First-principles data

With r2SCAN, we obtain for interstitial antimony (Sb_i) in V2N (space group P-31m) a Bader charge on Sb of -1.03 e, a local magnetic moment on Sb of 0 Bohr magnetons, a defect relaxation volume of 24.8 Å3 and a closest Sb-V contact of 2.38 Å.
With r2SCAN, we obtain for antimony diffusion via vacancies in TaB2 (space group P6/mmm) (on Ta's site, paired with a vacancy of Ta) a QB(Sb, TS) from Bader charge analysis of 0.75 e, a μ(Sb) at the transition state of 0 Bohr magnetons, a relaxation volume ΔV_rel at the transition state of 10.5 Å3, a shortest Sb–B separation in the transition-state geometry of 2.28 Å and a shortest Sb–Ta separation in the transition-state geometry of 2.54 Å.